{"compound": "Na2BaSnO4", "space_group": "I-42m", "method": "DFT-LDA", "remark": "doubtful: it includes the strain energy of another functional's geometry", "formation enthalpy [eV/atom]": -2.18}
{"compound": "BaAgSi", "space_group": "P63/mmc", "method": "DFT (r2SCAN)", "formation enthalpy [eV/atom]": -0.33}
{"compound": "MoRuCu", "space_group": "I4mm", "method": "RPA@r²SCAN", "formation enthalpy [eV/atom]": 0.17}
{"compound": "chalcopyrite CdSiAs2", "space_group": "I-42d", "method": "DFT-LDA", "formation enthalpy [eV/atom]": -0.09, "experiment": "formation enthalpy = -74.5 kJ/mol"}
{"compound": "CaLaCoCu", "space_group": "Amm2", "method": "MACE-MPA-0 (machine-learned potential)", "formation enthalpy [eV/atom]": -0.06}
{"compound": "TiW2CN2", "space_group": "P3m1", "method": "DFT (r2SCAN)", "formation enthalpy [eV/atom]": -0.67}
{"compound": "RbSr2O6I", "space_group": "R-3", "method": "DFT (r2SCAN)", "formation enthalpy [eV/atom]": -1.90}
{"compound": "Ge2MnTe4", "space_group": "C2/m", "method": "DFT (r2SCAN)", "formation enthalpy [eV/atom]": -0.14}
{"compound": "Ti4SiGe3", "space_group": "Cm", "method": "PET-MAD-S 1.6 (machine-learned potential)", "formation enthalpy [eV/atom]": -0.67}
{"compound": "LaPt2Al2", "space_group": "I4/mmm", "method": "rev-vdW-DF2", "remark": "doubtful: it includes the strain energy of another functional's geometry", "formation enthalpy [eV/atom]": -1.12}
{"compound": "ordered NaAlS0.5Se1.5", "space_group": "C2", "method": "PET-OMAD-S (machine-learned potential)", "formation enthalpy [eV/atom]": -1.05}
{"compound": "SnGeTe", "space_group": "P4/nmm", "method": "MS-PBEl", "formation enthalpy [eV/atom]": 0.05}
{"compound": "Rh10NiPt", "space_group": "I4/mmm", "method": "DFT (PBEsol)", "formation enthalpy [eV/atom]": 0.00}
{"compound": "LaPtAlSi2", "space_group": "I4mm", "method": "PET-OMat-S (machine-learned potential)", "formation enthalpy [eV/atom]": -0.84}
{"compound": "ordered TaAs0.75P1.25", "space_group": "P1", "method": "DFT (PBEsol)", "formation enthalpy [eV/atom]": -0.66}
{"compound": "L12 AuTi3", "method": "MS-B86bl", "formation enthalpy [eV/atom]": -0.33}
{"compound": "AuIn2Ag2Sb", "space_group": "R-3m", "method": "DFT (r2SCAN)", "formation enthalpy [eV/atom]": -0.07}
{"compound": "TiMoC", "space_group": "P31m", "method": "WC", "formation enthalpy [eV/atom]": -0.55}
{"compound": "Hg3In3AsP2Se3", "space_group": "Cm", "method": "hybrid DFT (HSE06)", "formation enthalpy [eV/atom]": -0.34}
{"compound": "Mo2SnC", "space_group": "P-6m2", "method": "mBEEF", "formation enthalpy [eV/atom]": 0.24}
{"compound": "MgGeN2", "space_group": "R3m", "method": "DFT (r2SCAN)", "remark": "doubtful", "formation enthalpy [eV/atom]": -0.50}
{"compound": "VFeCoAl", "space_group": "F-43m", "method": "RPA@PBEsol", "remark": "doubtful: it includes the strain energy of another functional's geometry", "formation enthalpy [eV/atom]": -0.33}
{"compound": "Cu2GeO3", "space_group": "Cc", "method": "DFT (r2SCAN)", "formation enthalpy [eV/atom]": -0.98}
{"compound": "Ca2NbN3", "space_group": "C2/c", "method": "DFT (r2SCAN)", "formation enthalpy [eV/atom]": -1.40}